{"compound": "AlNi2Ga", "space_group": "Fm-3m", "system": "neutral antisite Al on the Ni sublattice, 32-atom supercell, elemental reference states", "method": "rVV10", "remark": "doubtful: it includes the strain energy of another functional's geometry", "formation enthalpy [eV]": 1.52}
{"compound": "NaRbH2O2", "space_group": "Pm", "system": "neutral F in an interstitial position, (001) biaxial strain ε = +1% (indexed on the ordered crystal's axes), 36 atoms per cell, elemental reference states", "method": "PBE", "formation enthalpy [eV]": -2.04}
{"compound": "Co2Nb", "space_group": "Fd-3m", "system": "neutral Nb vacancy defect, 24-site supercell, μ_Co at the Co-rich limit", "method": "RPBE", "remark": "doubtful: it includes the strain energy of another functional's geometry", "formation enthalpy [eV]": 1.47}
{"compound": "In4SbP3", "space_group": "P-43m", "system": "neutral Sb vacancy defect, 32-atom supercell, elemental reference states", "method": "PBE", "remark": "doubtful: it includes the strain energy of another functional's geometry", "formation enthalpy [eV]": 1.47}
{"compound": "Si4C3Ge", "space_group": "P-43m", "system": "neutral Ge vacancy defect, 64-atom supercell, elemental reference states", "method": "AM05", "remark": "doubtful: it includes the strain energy of another functional's geometry", "formation enthalpy [eV]": 0.45}
{"compound": "TaMoS2Se2", "space_group": "P-6m2", "system": "neutral Mo vacancy, 24-atom cell, from the pure elements", "method": "r²SCAN+rVV10", "remark": "doubtful: it includes the strain energy of another functional's geometry", "formation enthalpy [eV]": 5.50}
{"compound": "TiHf2CN2", "space_group": "I4/mmm", "system": "neutral C vacancy defect, 30-atom supercell, elemental reference states", "method": "PBE", "formation enthalpy [eV]": 1.39}
{"compound": "K3Ta2NbO9", "space_group": "P4/mmm", "system": "neutral Nb-on-Ta antisite, 30-atom cell, from the pure elements", "method": "PBEsol", "formation enthalpy [eV]": 0.70}
{"compound": "WO3", "space_group": "P-1", "system": "neutral O vacancy defect (site 1 of 12), 32-site supercell, μ_O at the O-rich limit", "method": "PBE", "formation enthalpy [eV]": 4.13}
{"compound": "Cd4Se3S", "space_group": "P-43m", "system": "neutral Cd vacancy defect, 32-atom supercell, elemental reference states", "method": "RPBE", "remark": "doubtful: it includes the strain energy of another functional's geometry", "formation enthalpy [eV]": 3.34}
{"compound": "HInO2", "space_group": "Pmn2_1", "system": "neutral O vacancy defect (site 2 of 2), 32-atom supercell, elemental reference states", "method": "PBEsol", "formation enthalpy [eV]": 4.12}
{"compound": "marcasite-type RuSb2", "system": "neutral Ru vacancy defect, 24-site supercell, μ_Ru at the Ru-rich limit", "method": "SevenNet-l3i5 (machine-learned potential)", "formation enthalpy [eV]": 0.96}
{"compound": "Ni3Al4", "space_group": "P-1", "system": "neutral Al vacancy (site 1 of 2), 35-atom cell, Al-rich", "method": "PBE", "formation enthalpy [eV]": 2.35}
{"compound": "tetragonal gamma-AlLiO2", "system": "neutral Li vacancy defect, 32-atom supercell, elemental reference states", "method": "MACE-MPA-0 (machine-learned potential)", "formation enthalpy [eV]": 3.92}
{"compound": "TaNb5As6", "space_group": "P-6m2", "system": "neutral Nb vacancy (site 2 of 3), 36-atom cell, from the pure elements", "method": "PBEsol", "formation enthalpy [eV]": 4.08}
{"compound": "TiHfPb2O6", "space_group": "Pmm2", "system": "neutral antisite Ti on the Pb sublattice, 30-atom supercell, elemental reference states", "method": "PBE", "remark": "doubtful: it includes the strain energy of another functional's geometry", "formation enthalpy [eV]": -1.26}
{"compound": "NbTaC", "space_group": "C2/m", "system": "neutral Nb vacancy defect, +1.5% biaxial (11-20) strain, 24-atom supercell, elemental reference states", "method": "r²SCAN+D3(BJ)+SOC", "remark": "doubtful: it includes the strain energy of another functional's geometry", "formation enthalpy [eV]": 5.29}
{"compound": "YLa3O6", "space_group": "P3m1", "system": "neutral La vacancy defect (site 1 of 3), 40-atom supercell, elemental reference states", "method": "PBEsol", "formation enthalpy [eV]": 12.38}
{"compound": "La2BiO2", "space_group": "I4/mmm", "system": "neutral La vacancy, 25-atom cell, from the pure elements", "method": "PBEsol", "formation enthalpy [eV]": 6.99}
{"compound": "SnS2", "system": "neutral antisite Sn on the S sublattice in a sheet, 36-site supercell, μ_Sn at the Sn-rich limit", "method": "AM05", "formation enthalpy [eV]": 2.00}
{"compound": "AlGaN2", "space_group": "P3m1", "system": "neutral antisite Al on the Ga sublattice (site 1 of 2), 32-atom supercell, elemental reference states", "method": "MACE-MPA-0 (machine-learned potential)", "formation enthalpy [eV]": -1.87}
{"compound": "Ge3Si3N8", "space_group": "P-6", "system": "neutral Ge interstitial, 28-atom supercell, elemental reference states", "method": "rVV10", "remark": "doubtful: it includes the strain energy of another functional's geometry", "formation enthalpy [eV]": 5.10}
{"compound": "Ti5SiN8", "space_group": "I-4", "system": "neutral antisite Si on the Ti sublattice (site 1 of 2), 28-atom supercell, elemental reference states", "method": "PBE", "formation enthalpy [eV]": 0.74}
{"compound": "BiAgBa", "space_group": "P6_3/mmc", "system": "neutral Ag vacancy defect, 24-atom supercell, elemental reference states", "method": "r²SCAN+D3(BJ)", "formation enthalpy [eV]": 0.42}